compound; system; method; remark; result
[CrCl₃(H₂O)₃] in aqueous solution; octahedral coordination, spin quartet; B3LYP-D4/C-PCM with 12 explicit outer waters; -; "average chromium–chlorine bond length 2.362 angstrom; average Cr–OH₂ bond length 2.037 angstrom; count of donated hydrogen bonds to outer-sphere water 6; hydrogen-bond number NHB (donor: outer waters, acceptor: solute) 7"
monoanion [CrO₂Cl₂(OH)]⁻ in water solution; trig. bipyramidal, 2S + 1 = 1; B3LYP-D4/C-PCM with 12 explicit outer waters; a species often fell apart among outer waters; "average chromium–chlorine bond length 2.391 angstrom; mean Cr–O(oxido) bond length 1.571 angstrom; mean bond length ⟨Cr–OH⟩ 1.771 angstrom; count of donated hydrogen bonds to outer-sphere water 1; hydrogen-bond number NHB (donor: outer waters, acceptor: solute) 4"
[CrCl(OH)₂(H₂O)₃] in aqueous solution; octahedral coordination, spin quartet; B3LYP-D4/C-PCM with 12 explicit outer waters; -; "average chromium–chlorine bond length 2.409 angstrom; mean bond length ⟨Cr–OH⟩ 1.945 angstrom; average Cr–OH₂ bond length 2.050 angstrom; count of donated hydrogen bonds to outer-sphere water 7; hydrogen-bond number NHB (donor: outer waters, acceptor: solute) 6"